Simulation summary

formula  space group  method  elastic stiffness constant C44 [GPa]
SrCP₂  R3̄m  PBEsol  -1.81
Au₂AgSn  P6̄m2  PBEsol  27.57